A B-on-N antisite in zinc-blende boron nitride (charge +3, spin 1/2, about C1 symmetry) was studied in PBEsol on HSE06 geometries (remark: this charge is never the stable one), where its spin population summed over all B atoms equals 0.71 electrons and its spin population summed over all N atoms equals 0.29 electrons.
The complex formed by B replacing Si and Mg replacing Si in 4H-silicon carbide (4H polytype, charge -1, spin 1, on the quasi-cubic site of Si and the quasi-cubic site of Si, about C1 symmetry) was studied in DD-PBE0 on HSE06 geometries (remark: the ground state is unsure), where its spin population summed over all B atoms equals 0.00 electrons, its spin population summed over all C atoms equals 1.80 electrons, its spin population summed over all Mg atoms equals 0.11 electrons and its spin population summed over all Si atoms equals 0.09 electrons.
The complex formed by B replacing Si and interstitial K in α-quartz silicon dioxide (charge +1, spin 1/2, about C1 symmetry) was studied in r²SCAN on HSE06 geometries, where its spin population summed over all B atoms equals 0.00 electrons, its spin population summed over all K atoms equals 0.00 electrons, its spin population summed over all O atoms equals 1.01 electrons and its spin population summed over all Si atoms equals -0.01 electrons.
The complex formed by B replacing Mg and F replacing O in magnesia (MgO) (Fm3̄m, #225) (charge -1, spin 1/2, about Cs symmetry) was studied in r²SCAN on HSE06 geometries, where its spin population summed over all B atoms equals 0.65 electrons, its spin population summed over all F atoms equals 0.01 electrons, its spin population summed over all Mg atoms equals 0.11 electrons and its spin population summed over all O atoms equals 0.23 electrons.
Within PBEsol on HSE06 geometries, the complex formed by B replacing Si and an O-on-N antisite in sinoite (disilicon dinitride oxide) (charge -1, spin 1/2, about C1 symmetry) (remark: this charge is never the stable one) is found to have a spin population summed over all B atoms of 0.46 electrons, a spin population summed over all N atoms of 0.19 electrons, a spin population summed over all O atoms of 0.15 electrons and a spin population summed over all Si atoms of 0.21 electrons.